Calculated properties

compound	space group	method	result	experimental value
cerium gold aluminum germanide CeAuAl4Ge2	R-3m	r2SCAN	mass per unit volume 5.97 g/cc; energy relative to competing phases -18 meV/atom; cohesive energy of the solid 4.21 eV per atom; density of states at the Fermi level 0.60 per eV per atom	-
RbSc(SO4)2	P-3m1	r2SCAN+rVV10	mass per unit volume 2.89 g/cc; energy relative to competing phases 16 meV/atom; cohesive energy of the solid 5.08 eV per atom	-
Gd2CCl	P63/mmc	r2SCAN	mass per unit volume 7.41 g/cc; energy relative to competing phases -37 meV/atom; cohesive energy of the solid 5.52 eV per atom; density of states at the Fermi level 0.26 per eV per atom	-
SrY2Si3O10	P-1	r2SCAN	mass per unit volume 4.11 g/cc; energy relative to competing phases -5 meV/atom; cohesive energy of the solid 6.72 eV per atom	-
MnIn2F6	Pnma	r2SCAN+U	mass per unit volume 4.43 g/cc; energy relative to competing phases 28 meV/atom	-
lithium hafnium hydride LiHf3H8	Pm-3m	r2SCAN	mass per unit volume 9.04 g/cc; energy relative to competing phases -1 meV/atom; cohesive energy of the solid 3.82 eV per atom; density of states at the Fermi level 0.14 per eV per atom	-
Pb2IClF2	P4/nmm	r2SCAN+rVV10	mass per unit volume 7.33 g/cc; energy relative to competing phases 2 meV/atom; cohesive energy of the solid 3.68 eV per atom	-
MoOs2	C2/m	r2SCAN	mass per unit volume 18.13 g/cc; energy relative to competing phases 42 meV/atom; cohesive energy of the solid 7.29 eV per atom; density of states at the Fermi level 0.64 per eV per atom	-
ruthenium tantalum oxide RuTaO4	I41md	r2SCAN	mass per unit volume 8.54 g/cc; energy relative to competing phases 33 meV/atom; cohesive energy of the solid 6.49 eV per atom; density of states at the Fermi level 0.08 per eV per atom	-
As2TeS2	R-3m	r2SCAN+rVV10	mass per unit volume 4.96 g/cc; energy relative to competing phases 174 meV/atom; cohesive energy of the solid 2.90 eV per atom	-
zirconium ruthenium phosphide ZrRu6P4	P-6m2	r2SCAN	mass per unit volume 9.08 g/cc; energy relative to competing phases 13 meV/atom; cohesive energy of the solid 5.96 eV per atom; density of states at the Fermi level 0.36 per eV per atom	-
rhodium silicide Rh2Si	Pnma	r2SCAN	mass per unit volume 9.86 g/cc; energy relative to competing phases -33 meV/atom; cohesive energy of the solid 5.93 eV per atom; density of states at the Fermi level 0.75 per eV per atom	density = 9.899 g/cm³ (PbCl2 type, X-ray density)
RbCa(CO3)F (rubidium calcium carbonate fluoride)	P-62m	r2SCAN	mass per unit volume 3.16 g/cc; energy relative to competing phases -15 meV/atom; cohesive energy of the solid 5.46 eV per atom	-
Nd3CuSiS7	P63	r2SCAN+rVV10	mass per unit volume 4.85 g/cc; energy relative to competing phases -61 meV/atom	density = 4.901 g/cm³ (hexagonal, calculated from X-ray cell)
PdSnSe	P213	r2SCAN	mass per unit volume 7.95 g/cc; energy relative to competing phases 10 meV/atom; cohesive energy of the solid 3.79 eV per atom; density of states at the Fermi level 0.12 per eV per atom	-
Hf6O2N	P-31m	r2SCAN	mass per unit volume 13.49 g/cc; energy relative to competing phases 39 meV/atom; cohesive energy of the solid 7.11 eV per atom; density of states at the Fermi level 0.45 per eV per atom	-